Calculated properties

We ran HSE06 with spin–orbit coupling on mobile holes (h⁺) in SrHfB2O6 in R-3, no. 148 and found that its Seebeck coefficient (1e+18 cm⁻³ doping, 600 K) is 778 μV K⁻¹, its Seebeck coefficient (1e+19 cm⁻³ doping, 600 K) is 579 μV K⁻¹, its Seebeck coefficient (1e+20 cm⁻³ doping, 600 K) is 382 μV K⁻¹ and its Seebeck coefficient (1e+21 cm⁻³ doping, 600 K) is 190 μV K⁻¹.

We ran r2SCAN with spin–orbit coupling on electrons in the conduction band of IrY3O6 in R-3, no. 148 (remark: The electrons are so heavy that they may hop rather than move in bands, which the calculation assumes) and found that its Seebeck coefficient (1e+18 cm⁻³ doping, 600 K) is -808 μV K⁻¹, its Seebeck coefficient (1e+19 cm⁻³ doping, 600 K) is -610 μV K⁻¹, its Seebeck coefficient (1e+20 cm⁻³ doping, 600 K) is -411 μV K⁻¹ and its Seebeck coefficient (1e+21 cm⁻³ doping, 600 K) is -211 μV K⁻¹.

We ran r2SCAN with spin–orbit coupling on electrons in the conduction band of TaRhO4 in I41md, no. 109 (remark: The undoped crystal's own electrons and holes change the coefficient by 10 μV/K or more up to 10¹⁸ per cm³ at 900 K, and the second set's often at heavier doping and lower temperature too. Those values hang on the gap, and on giving electrons and holes the same relaxation time. r2SCAN usually makes a gap too narrow. HSE06 gives these bands a gap of 2.72 eV) and found that its Seebeck coefficient (1e+18 cm⁻³ doping, 600 K) is -741 μV K⁻¹, its Seebeck coefficient (1e+19 cm⁻³ doping, 600 K) is -542 μV K⁻¹, its Seebeck coefficient (1e+20 cm⁻³ doping, 600 K) is -345 μV K⁻¹ and its Seebeck coefficient (1e+21 cm⁻³ doping, 600 K) is -158 μV K⁻¹.

We ran HSE06 with spin–orbit coupling on electrons in the conduction band of GeP2S6 in R3, no. 146 and found that its Seebeck coefficient (1e+18 cm⁻³ doping, 600 K) is -595 μV K⁻¹, its Seebeck coefficient (1e+19 cm⁻³ doping, 600 K) is -402 μV K⁻¹, its Seebeck coefficient (1e+20 cm⁻³ doping, 600 K) is -243 μV K⁻¹ and its Seebeck coefficient (1e+21 cm⁻³ doping, 600 K) is -116 μV K⁻¹.

We ran r2SCAN with spin–orbit coupling on mobile holes (h⁺) in ScInB2O6 in R-3, no. 148 and found that its Seebeck coefficient (1e+18 cm⁻³ doping, 600 K) is 772 μV K⁻¹, its Seebeck coefficient (1e+19 cm⁻³ doping, 600 K) is 574 μV K⁻¹, its Seebeck coefficient (1e+20 cm⁻³ doping, 600 K) is 376 μV K⁻¹ and its Seebeck coefficient (1e+21 cm⁻³ doping, 600 K) is 188 μV K⁻¹.

When electrons in the conduction band of ordered In0.125Ga0.875N in Cm, no. 8 is calculated with r2SCAN with spin–orbit coupling, the Seebeck coefficient (1e+18 cm⁻³ doping, 600 K) is -355 μV K⁻¹, the Seebeck coefficient (1e+19 cm⁻³ doping, 600 K) is -171 μV K⁻¹ and the Seebeck coefficient (1e+20 cm⁻³ doping, 600 K) is -53 μV K⁻¹.

We ran r2SCAN with spin–orbit coupling on holes in K2Mg(CO3)2 in R-3m and found that its Seebeck coefficient (1e+18 cm⁻³ doping, 600 K) is 702 μV K⁻¹, its Seebeck coefficient (1e+19 cm⁻³ doping, 600 K) is 504 μV K⁻¹, its Seebeck coefficient (1e+20 cm⁻³ doping, 600 K) is 307 μV K⁻¹ and its Seebeck coefficient (1e+21 cm⁻³ doping, 600 K) is 122 μV K⁻¹.

We ran HSE06 with spin–orbit coupling on mobile holes (h⁺) in MoLaO5 in P21/c, no. 14 (remark: The holes are so heavy that they may hop rather than move in bands, which the calculation assumes) and found that its Seebeck coefficient (1e+18 cm⁻³ doping, 600 K) is 782 μV K⁻¹, its Seebeck coefficient (1e+19 cm⁻³ doping, 600 K) is 584 μV K⁻¹, its Seebeck coefficient (1e+20 cm⁻³ doping, 600 K) is 384 μV K⁻¹ and its Seebeck coefficient (1e+21 cm⁻³ doping, 600 K) is 176 μV K⁻¹.